First-principles data

r2SCAN+rVV10//PBE0-D3(BJ) run on gas-phase reaction cyclo[C(CH2)CHCHCHCH] → cyclo[C(CH)CHCHCHCH] + H finished: reaction enthalpy at 298 K = 447.4 kJ/mol
r2SCAN-D4//PBE0-D3(BJ) run on gas-phase reaction Bi(OEt)3 + NH3 → Bi(NH2)(OEt)2 + EtOH (remark: not checked against measurements) finished: reaction enthalpy at 298 K = 37.6 kJ/mol
PBE0-D3(BJ) run on gas-phase reaction SiH3(iPr) → SiH4 + propene (remark: not checked against measurements) finished: reaction enthalpy at 298 K = 120.4 kJ/mol, reaction entropy at 298 K and 1 bar = 143 J/(mol K)
ωB97M(2)//PBE0-D3(BJ) run on gas-phase reaction Ni(EtCp)2 → Ni(cyclo[C(CH2)CHCHCHCH])(EtCp) + CH3 (remark: not checked against measurements) finished: reaction enthalpy at 298 K = 268.7 kJ/mol
ωB97M(2)//PBE0-D3(BJ) run on the gas-phase reaction GeMe3(NiPr2) → GeHMe3 + iPrN=CMe2 (remark: not checked against measurements) finished: reaction enthalpy at 298 K = 70.4 kJ/mol
CCSD(T)//PBE0-D3(BJ) run on gas-phase reaction CoO → Co + O (remark: not checked against measurements; a large T1 diagnostic; the program warned about an electronic state) finished: reaction enthalpy at 298 K = 376.3 kJ/mol
ωB97M-V//PBE0-D3(BJ) run on gas-phase reaction W(O)Et4 → W(O)HEt3 + C2H4 (remark: not checked against measurements) finished: reaction enthalpy at 298 K = 76.9 kJ/mol, Gibbs energy of reaction at 298 K and 1 bar = 28 kJ/mol, Gibbs energy of reaction at 500 K and 1 bar = -5 kJ/mol, Gibbs energy of reaction at 700 K and 1 bar = -36 kJ/mol
ωB97M-V//PBE0-D3(BJ) run on gas-phase reaction Si3H8 + H2O → SiH(SiH3)2(OH) + H2 finished: reaction enthalpy at 298 K = -55.8 kJ/mol, Gibbs energy of reaction at 298 K and 1 bar = -51 kJ/mol, Gibbs energy of reaction at 500 K and 1 bar = -49 kJ/mol, Gibbs energy of reaction at 700 K and 1 bar = -47 kJ/mol
PBE0-D3(BJ) run on gas-phase reaction Cl2 → 2 Cl (remark: not checked against measurements) finished: reaction enthalpy at 298 K = 244.2 kJ/mol, reaction entropy at 298 K and 1 bar = 108 J/(mol K)
r2SCAN-D4//PBE0-D3(BJ) run on gas-phase reaction AsH2(NCO) → AsH + HNCO (remark: not checked against measurements) finished: reaction enthalpy at 298 K = 134.6 kJ/mol
optB88-vdW//PBE0-D3(BJ) run on gas-phase reaction SiH3OC(CF3)(CHC(CF3)(O)) → Hhfac + SiH2, Hhfac: hexafluoroacetylacetone (enol) (remark: not checked against measurements) finished: reaction enthalpy at 298 K = 270.2 kJ/mol
rev-vdW-DF2//PBE0-D3(BJ) run on gas-phase reaction AlHI2 → AlI2 + H (remark: not checked against measurements) finished: reaction enthalpy at 298 K = 320.7 kJ/mol